{"compound": "ordered Sn0.2Ge0.8S", "space_group": "Immm", "method": "SOGGA", "volume [Å³/atom]": 19.6}
{"compound": "YbMn2Ge2", "space_group": "I4/mmm", "system": "+0.8% biaxial strain in the (001) plane", "method": "PET-OMat-S (machine-learned potential)", "remark": "not the ground state", "energy relative to the unstrained cell [meV/atom]": 1.279, "mean in-plane stress, positive in tension [GPa]": 1.538}
{"compound": "Zn4S2SeTe", "space_group": "Pm", "system": "-1.6% biaxial strain in the (001) plane", "method": "HSE06", "longest distance from Se to its first shell of neighbours [Å]": 2.476, "strain normal to the (001) plane [%]": 1.315}
{"compound": "ZrCrGe", "space_group": "I4/mmm", "method": "MACE-MPA-0 (machine-learned potential)", "remark": "not the ground state", "bulk modulus [GPa]": 119}
{"compound": "BaAl2PbO6", "space_group": "R-3", "method": "LDA", "theoretical band gap [eV]": 2.55}
{"compound": "BiHfZr2N4", "space_group": "P2/m", "method": "PBEsol", "density [g/cm³]": 10.08, "mean distance to the nearest neighbour [Å]": 2.283, "lattice constant a [Å]": 5.684, "lattice constant b [Å]": 3.259, "lattice constant c [Å]": 5.891, "β of the conventional cell [°]": 109.1}
{"compound": "Pb3Sc2Cr2As2O5", "space_group": "I4/mmm", "method": "PBEsol", "net moment [μB/atom]": 0.00}
{"compound": "Ga3BPAs2Sb", "space_group": "P1", "method": "vdW-DF-C09", "mean electron mass [m_e]": 0.18}
{"compound": "Cu3AgIn5", "space_group": "I-4m2", "method": "PBEsol", "density of states within about 0.2 eV of the Fermi level [states/eV per atom]": 0.314}
{"compound": "Mn4Al", "space_group": "I4/m", "method": "r2SCAN-L", "density of states within about 0.2 eV of the Fermi level [states/eV per atom]": 1.284}
{"compound": "Ga2BN3", "space_group": "Imm2", "method": "GAM", "remark": "without LO-TO splitting", "top optical phonon [cm-1]": 860}
{"compound": "IrCo2Ni8", "space_group": "C2/m", "system": "-1% uniaxial strain along [010]", "method": "PBEsol", "longest distance from Ni to its first shell of neighbours [Å]": 2.565, "mean transverse strain [%]": 0.378}
{"compound": "Sc3InAlN5", "space_group": "R3m", "system": "+0.75% biaxial strain in the (10-10) plane", "method": "r²SCAN", "theoretical band gap [eV]": 1.29}
{"compound": "Lu6CN2", "space_group": "C2/m", "method": "HISS", "volume [Å³/atom]": 19.3}
{"compound": "Li5CoSeO2", "space_group": "P4/mmm", "method": "r²SCAN", "largest spin moment on one atom [μB]": 1.880}
{"compound": "bcc sodium", "expt.": "bulk modulus 6.4 GPa (298 K)", "method": "PBEsol", "bulk modulus [GPa]": 8}